| formula | space group | case | method | remark | top zone-centre optical mode [cm-1] | experiment |
|---|---|---|---|---|---|---|
| zinc metastannate | R32, #155 | relaxed from the R32 structure | rigid-ion Morse (force field) | without LO-TO splitting | 771 | - |
| titanium dioxide | Pnma, #62 | -3% equibiaxial strain in (001) | DFT (PBEsol) | without LO-TO splitting | 1012 | unstrained TiO2 (rutile, P42/mnm): highest zone-centre phonon 826 cm⁻¹ (Raman-active B2g mode) |
| LaH2F | P6/mmm | +2% uniaxial strain along [11-20] | DFT (PBEsol) | without LO-TO splitting | 1115 | - |
| SrHfS3 | P4mm | - | SevenNet-l3i5+D3(BJ) (machine-learned potential) | without LO-TO splitting | 373 | - |